Computed values

Calculations on the gas-phase reaction AlMe2(CF3) → AlMe(CF3) + Me with CCSD(T)//PBE0-D3(BJ) (remark: not checked against measurements) yield a bond dissociation enthalpy at 298 K of 348.7 kJ mol⁻¹.

Calculations on the reaction [C5H9O2]* + Ru(EtCp)2 → EtCp* + [C5H9O2]Ru(EtCp)* (Ru(EtCp)2 = bis(ethylcyclopentadienyl)ruthenium) at a full inhibitor layer of pivalic acid (bound by tBuCOOH → C5H9O2* + ½ H2; 3.9 per nm²), less one molecule per cell, on clean TiN(100) (1.78 nm² surface unit cell, gas-phase pressure of 10 Pa) with transition-state theory on r2SCAN+rVV10 (remark: not checked against measurements; a lower path may exist; a structure isn't fully relaxed; from a constrained structure, not a true saddle; with estimated vibrations) yield a log10 of the reaction probability per surface collision at 250 °C of -69.1.

Calculations on the gas-phase reaction Al(CH3CH(CH2)CH3)2(MeCp) → Al(CH3CH(CH2)CH3)(MeCp) + CH3CH(CH2)CH3 with a collision-limit estimate on ωB97M(2)//PBE0-D3(BJ) with Lindemann falloff (remark: not checked against measurements) yield a log10 of the upper limit to the rate constant in s⁻¹ at 300 °C in 100 Pa of N2 of -7.9.

Calculations on indium-doped bulk AlN in the graphite-like hexagonal phase (sheets held planar, 25% doping on a cation basis, dopants filling neighboring sheets one by one) (Al36In12N48 supercell, zero stress) with r2SCAN (remark: the same calculation in HSE06 missed its lab check) yield a calculated VBM–CBM gap (counting any defect levels) of 2.75 eV.

With DD-r2SCAN, we obtain for a pair made of H in an interstitial position and substitutional Al on the Hf site in polar orthorhombic HfO2 (space group Pca21) (most stable configuration of each charge state) (remark: not checked against measurements) a (2-/0) thermodynamic transition level above the valence band edge of 4.89 eV, a d(ET − EV)/dp, 0/-2 level of 8 meV/GPa and a d(EC − ET)/dp, 0/-2 level of 3 meV/GPa.

With scalar-relativistic Hartree-Fock, we obtain for the Kr–W pair (neutral atoms, isolated) (lowest state found, referenced to the free atoms) (remark: not checked against measurements; lacks spin-orbit coupling, which matters here) an E_int at R = 3 Å of 0.394 eV and an E_int at R = 3.25 Å of 0.232 eV.

Calculations on a substrate-free layer, 3.07 nm thick, parallel to the (111) plane of CoSi2 (space group Fm-3m) (atomic layers: 30, termination: Si on Co (both surfaces), as-cut outer layer spacing: 0.77 Å, adsorbate: O (ordered, top surface), coverage: 8.2 atoms/nm², temperature: 300 K, current direction: [1-21]) with RPBE on rescaled r2SCAN geometries (remark: not checked against measurements) yield a ballistic conductance per unit width at E − EF = -0.2 eV of 30.4 G₀/nm, a ballistic conductance per unit width at E − EF = -0.1 eV of 28.9 G₀/nm, a ballistic conductance per unit width at E − EF = +0.1 eV of 25.8 G₀/nm and a ballistic conductance per unit width at E − EF = +0.2 eV of 24.1 G₀/nm.

Calculations on a Si atom (in C6H18N3Si; bonded to 3 N, and to O of the surface) of the adsorbed product of the step O-H* + SiH(NMe2)3 → O-Si(NMe2)3* + H2 on (101) face of alpha-cristobalite SiO2 carrying 4.9 hydroxyls per square nanometre as single silanols (coverage 0.61 × 10¹⁴ cm⁻²) with r2SCAN on r2SCAN+rVV10 geometries (remark: the product may have lower forms) yield a ground-state Bader charge of Si of 3.11 e, a Bader charge on Si in the core-hole state, including the charge of the hole of 3.15 e and a core-hole-induced increase in the adsorbate's Bader electron count (overestimates CT) of 0.20.

Calculations on the gas-phase ion-pair formation e⁻ + WO2(NH2) → WO2⁺ + NH2⁻ + e⁻ with CCSD(T)//ωB97X-D3(BJ) (remark: not checked against measurements) yield a 0 K thermochemical threshold energy of 12.51 eV.

With a mean-field microkinetic model on optB88-vdW//rev-vdW-DF2 (worse than guessing on published processes), we obtain for Mo growth on Mo(110) by thermal ALD, half-cycle A: MoO2Br2, half-cycle B: Al(CH3)3 (doses: 10 Pa for 2 s then 100 Pa for 10 s, with 5 s purges) (remark: this model missed its lab check; saturation is unsure, as dense layers rebuild the surface; no growth of Mo, with solid Al2O3 favoured; that may be false, as this functional puts deposition too far uphill) a net Mo growth per cycle at 300 °C of 0.00 atoms/nm².

With LAK on r2SCAN geometries, we obtain for an In atom (neighbours O at 2.03, 2.08, 2.08 and 2.08 Å; nearest metal Zn at 3.02 Å; 2.51 Å from the defect) at an O vacancy holding one H (charge 0; as H on metal; the missing O was bonded to 3 In and 1 Ga; nearest metals In at 1.8 Å, In at 1.9 Å, In at 2.5 Å, In at 3.3 Å and In at 3.4 Å) in a-In–Ga–Zn–O with cation ratio In:Ga:Zn = 4:1:1 (remark: a learned potential made the glass; it may ionize in a larger cell; this form is never the stable one in HSE06) an atomic s spin population ρs in the PAW sphere of 0.001 electrons, a np↑ − np↓ within the atomic PAW sphere of -0.002 electrons and a d-orbital spin population in the atom's PAW sphere of 0.000 electrons.

With RPBE//rev-vdW-DF2, we obtain for the elementary step Al(CH3)Cl2* → Al(CH3)Cl* + Cl* at the Al/Co-terminated (110) surface of CoAl (remark: this method puts whole depositions too far uphill) a reaction energy for separately adsorbed reactants and products of -0.30 eV.

Calculations on the initial uptake of bis(ethylcyclopentadienyl)ruthenium after the inhibitor aniline (100 Pa; a layer with a one-molecule gap in each cell wherever it stays) on bare WC(0001), ending in W versus methylated amorphous SiO2 (a model of SiOCH), with 2.8 Si-CH3 and 1.4 OH per nm² (P_prec = 10 Pa) with transition-state theory on optB88-vdW//r2SCAN+rVV10 (no better than guessing on published processes) (remark: r2SCAN+rVV10 missed its lab check on sticking probabilities; first steps on ideal surfaces, not a film's selectivity; one patch of a glass that a learned potential made; the limits are for a further step that takes 1 s or no time; the slab may have a lower form; this approach missed its lab check on selectivity; uptake on SiOCH is rough; uptake on WC(0001) may be too high) yield a lower-bound log₁₀ uptake-rate ratio, WC(0001)/SiOCH, at 150 °C of 14.4 and an upper limit of log10 of the uptake rate on WC(0001) over that on SiOCH at 150 °C of 18.1.

Calculations on the formation of SiF3(OCH3) and H2SO4 from SiF3(CH3) and S(O)2(OH)(OOH) in aqueous solution (1 M in pure H2O, no dissociation, no explicit solvent waters) with DLPNO-CCSD(T)/CBS//B3LYP-D4 plus ωB97M-V/SMD solvation (remark: checked against only a few measurements) yield a Gibbs free energy change for the reaction at 25 °C of -338.3 kJ mol⁻¹.

With rev-vdW-DF2, we obtain for an adsorbed iridium cluster of 5 atoms on clean GaN(10-10) (adsorption only, no surface reaction) (remark: the same calculation in r2SCAN+rVV10 missed its lab check; a larger cell may hold a lower, longer shape) an energy of the heaped or upright form less the flat-lying form of 0.12 eV.

Calculations on the Ga–Cs pair (neutral atoms, isolated) (lowest state found, referenced to the free atoms) with scalar-relativistic r2SCAN (remark: not checked against measurements) yield an E_int at R = 2.2 Å of 1.967 eV, an E_int at R = 2.4 Å of 0.577 eV, an E_int at R = 2.6 Å of -0.146 eV and an E_int at R = 2.8 Å of -0.495 eV.